DFT results

GLLB-SC predicts that Ruddlesden-Popper Ba2ZrO4 (I4/mmm) (+2% uniaxial strain along [100], other dimensions held) has a calculated smallest valence-to-conduction band gap at the same k-point of 5.989 eV.